[r2SCAN ΔSCF on r2SCAN+rVV10 geometries] clean β-Si3N4(0001) surface, surface Si atom (bonded to 3 N, and to N of the adsorbate; 0.3 Å below the adsorbate-free surface's top heavy atom; one of 3 alike) beside intact adsorbed ZrCp(NMe2)3, adsorbate coverage of 0.67 per nm² (remark: its lab check passed, but had no case like this; the surface is metastable, as it has a lower form; partly dissociated, with a bond stretched by over 18%): binding energy Eb of the silicon 2p3/2 level with respect to the vacuum level of the surface without adsorbates (calibrated to one measured line) = 107.03 eV, Si 2p3/2 BE shift from the substrate signal = 0.22 eV, initial-state Si 2p3/2 chemical shift referenced to the substrate signal = 0.30 eV, final-state contribution to the Si 2p3/2 core-level shift relative to the substrate peak = -0.08 eV
[r2SCAN ΔSCF on r2SCAN+rVV10 geometries] Si(100)-(2×1):F with F–Si–Si–F dimers, surface Si atom (bonded to 3 Si, and to N of the adsorbate; 2.7 Å below the adsorbate-free surface's top heavy atom; one of 2 alike) beside reacted NF3 (split into N (on Si) and 3 × F (on Si)), adsorbate coverage of 0.85 per nm² (remark: other products may be lower): binding energy Eb of the silicon 2p3/2 level with respect to the vacuum level of the surface without adsorbates (calibrated to one measured line) = 106.45 eV, Si 2p3/2 BE shift from the substrate signal = 0.91 eV, initial-state Si 2p3/2 chemical shift referenced to the substrate signal = 0.70 eV, final-state contribution to the Si 2p3/2 core-level shift relative to the substrate peak = 0.21 eV
[HSE06 ΔSCF on r2SCAN+rVV10 geometries] bare α-quartz SiO2(0001), closed by siloxane bridges, surface Si atom (bonded to 4 O, and to N of the adsorbate; 0.1 Å above the adsorbate-free surface's top heavy atom) beside the adsorbed product of the step Hf(NEtMe)4 → Hf(NEtMe)3* + NEtMe*, adsorbate coverage of 0.70 per nm² (remark: its lab check passed, but had no case like this; the product may have lower forms): binding energy Eb of the silicon 2p3/2 level with respect to the vacuum level of the surface without adsorbates (calibrated to one measured line) = 108.47 eV, Si 2p3/2 BE shift from the substrate signal = -0.57 eV
[r2SCAN ΔSCF on r2SCAN+rVV10 geometries] bare Si0.5Ge0.5(100), with buckled dimers (p(2×2)), surface Si atom (bonded to Si and 2 Ge, and to O of the adsorbate; 4.2 Å below the adsorbate-free surface's top heavy atom) beside reacted RuO4 (split into ORu (on Ge and Si), 2 × O (on Ge and Si) and O (on Si)), coverage 0.82 per nm² (remark: its lab check passed, but had no case like this; one random arrangement of the alloy; other products may be lower): binding energy Eb of the silicon 2p3/2 level with respect to the vacuum level of the surface without adsorbates (calibrated to one measured line) = 105.04 eV, Si 2p3/2 BE shift from the substrate signal = 0.83 eV, initial-state Si 2p3/2 chemical shift referenced to the substrate signal = 0.59 eV, final-state contribution to the Si 2p3/2 core-level shift relative to the substrate peak = 0.24 eV
[RPBE ΔSCF on r2SCAN+rVV10 geometries] bare TiSi2 (001) substrate (C54 phase), Si atom (bonded to 2 Si and 2 Ti of the surface) of reacted SiCl2 (split into Si (on Si and Ti) and 2 × Cl (on Ti)), adsorbate coverage of 0.64 per nm² (remark: its lab check passed, but had no case like this; the thin slab distorts; the surface is metastable, as it has a lower form; other products may be lower): Si 2p3/2 BE (vs. EF, one-point calibration to experiment) = 98.34 eV, Si 2p3/2 BE shift from the substrate signal = -0.74 eV